## Mo(110), with half a layer of O in threefold hollows (2×1), reacted MoF6 (split into F4Mo (on Mo and O) and 2 × F (on Mo)), coverage 0.89 per nm²
r²SCAN on r²SCAN+rVV10 geometries results
remark: other products may be lower
Φ_(surface+adsorbate): 6.08 eV